A (11-20)-oriented surface of potassium cadmium zinc arsenide KCd2Zn2As3 (space group R-3m) (film thickness 4.2 Å) was studied in r2SCAN meta-GGA, where its specific surface energy equals 0.43 J m⁻².